Simulation summary

Ca2Cu3AgGe4 (P-4m2, No. 115) was studied in r2SCAN, where its unscreened plasma frequency equals 5.73 eV, its Fermi-surface rms average of vF equals 7.99 ×10⁵ m/s, its ρ0λ product equals 12.4 ×10⁻¹⁶ Ω m², its lowest Drude plasma frequency equals 5.32 eV, its largest intraband plasma frequency equals 5.92 eV and its resistivity–mean free path product along the best axis equals 11.4 ×10⁻¹⁶ Ω m².